DFT results

According to r²SCAN+D3(BJ)+SOC, C8H6N2O2Te4 (P-1) (P = 1.5 GPa) has a N(E) within ~0.4 eV of EF of 0.070 states/eV per atom.
At the r²SCAN level, Al4Pt9Pd3 (Amm2) shows a N(E) within ~0.4 eV of EF of 0.546 states/eV per atom.
At the LAK level, Pd5Ge (Cmme) shows a N(E) within ~0.4 eV of EF of 0.721 states/eV per atom.
At the HISS level, NbTaSSe3 (P-3m1) (P = 8 GPa) shows a N(E) within ~0.4 eV of EF of 0.557 states/eV per atom.
At the BEEF-vdW level, Y4AuAsSe2 (Cmmm) shows a N(E) within ~0.4 eV of EF of 0.529 states/eV per atom.
According to r²SCAN, Pt6CoCr (P4mm) has a N(E) within ~0.4 eV of EF of 0.990 states/eV per atom and a largest single-site spin moment (m_max) of 3.254 μ_B.
At the MGGAC level, Sc2In3YSb6 (P3m1) shows a N(E) within ~0.4 eV of EF of 0.336 states/eV per atom.
According to LDA, Co6ZrGe4Si2 (P-6m2) has a N(E) within ~0.4 eV of EF of 0.707 states/eV per atom.
At the HSE06+D3(BJ) level, TaSe5 (Cmcm) ((100) plane strained biaxially by -1%) shows a N(E) within ~0.4 eV of EF of 0.261 states/eV per atom, a total energy per atom referenced to zero strain of 1.229 meV/atom and an average in-plane stress (tensile positive) of -0.869 GPa.
According to r²SCAN+SOC, GaIn2Zn2Ge (P1) has a N(E) within ~0.4 eV of EF of 0.328 states/eV per atom.
According to PBEsol, Mn13Fe3 (Amm2) (+2.4% biaxial strain in the (100) plane, other dimensions held) (remark: doubtful) has a N(E) within ~0.4 eV of EF of 1.212 states/eV per atom, a near-EF spin polarization of -9.26 %, a largest single-site spin moment (m_max) of 1.751 μ_B, a total energy per atom referenced to zero strain of 15.62 meV/atom and an average in-plane stress (tensile positive) of 9.183 GPa.
According to PBEsol, CoTiSi (Pnma) (P = 4 GPa) has a N(E) within ~0.4 eV of EF of 0.755 states/eV per atom.
At the OFR2 level, NiCo3Zr4Si4 (Pm) (+2.25% shear deformation between [010] and [001]) shows a N(E) within ~0.4 eV of EF of 0.686 states/eV per atom.
According to TPSS, Nb2BaCu2O7 (I4/mmm) has a N(E) within ~0.4 eV of EF of 0.614 states/eV per atom.
At the AM05 level, WTaN2 (P-3m1) shows a N(E) within ~0.4 eV of EF of 0.355 states/eV per atom.
At the r²SCAN level, BaSnCuSe3 (P21/m) (+1% biaxial strain in the (010) plane) shows a N(E) within ~0.4 eV of EF of 0.458 states/eV per atom, a total energy per atom referenced to zero strain of 1.191 meV/atom and an average in-plane stress (tensile positive) of 0.584 GPa.
According to LDA, Ta3ReS8 (P-6m2) has a N(E) within ~0.4 eV of EF of 0.610 states/eV per atom.
According to MS-B86bl, Cr4NbTa11 (Pm-3m) (uniaxial strain ∥ [111]: +2%) has a N(E) within ~0.4 eV of EF of 1.211 states/eV per atom.
At the OFR2 level, RuSr2BaSb2O6 (P3m1) ((0001) biaxial strain, ε∥ = +3%, ε⊥ = 0) shows a N(E) within ~0.4 eV of EF of 0.364 states/eV per atom.
According to SOGGA, Ti3Co13 (P-6m2) has a N(E) within ~0.4 eV of EF of 1.131 states/eV per atom, a near-EF spin polarization of -47.13 % and a largest single-site spin moment (m_max) of 1.694 μ_B.
According to vdW-DF-C09, VMo3S2Se6 (Pm) ((001) plane strained biaxially by +1.2%) has a N(E) within ~0.4 eV of EF of 0.329 states/eV per atom.
According to r²SCAN, In9Cu3SrBa2 (Fmm2) has a N(E) within ~0.4 eV of EF of 0.402 states/eV per atom.
At the LDA level, In2Pu (Cmmm) (remark: not the ground state) shows a N(E) within ~0.4 eV of EF of 2.528 states/eV per atom and a largest single-site spin moment (m_max) of 4.907 μ_B.
According to PBEsol, Bi4Sc6SeS (C2) has a N(E) within ~0.4 eV of EF of 0.471 states/eV per atom.
According to LDA, ZnCoIr2 (C2/m) (parallel spin alignment) has a N(E) within ~0.4 eV of EF of 1.186 states/eV per atom, a near-EF spin polarization of -6.12 % and a largest single-site spin moment (m_max) of 0.470 μ_B.
According to r²SCAN+D3(BJ), TaS2 (Fmm2) (started as Fmm2) has a N(E) within ~0.4 eV of EF of 0.610 states/eV per atom.
According to TPSS, Hf4Se7Te (P3m1) has a N(E) within ~0.4 eV of EF of 0.182 states/eV per atom.
At the HSE06 level, Al7NiCo2Ru4 (C2/m) shows a N(E) within ~0.4 eV of EF of 0.215 states/eV per atom.
According to r²SCAN+rVV10, PbAs (C2/m) has a N(E) within ~0.4 eV of EF of 0.191 states/eV per atom.
At the HSE06 level, Co6TiGe6 (P6/mmm) shows a N(E) within ~0.4 eV of EF of 0.265 states/eV per atom.
At the HSE06 level, Ga3Al3N4P2 (P3m1) (-3% uniaxial strain along [11-20]) shows a N(E) within ~0.4 eV of EF of 0.029 states/eV per atom.
At the PBEsol level, copper germanium telluride (Cu2GeTe3) (Cc) shows a N(E) within ~0.4 eV of EF of 0.260 states/eV per atom and a ΔE vs. Imm2 order of 2.842 meV/atom.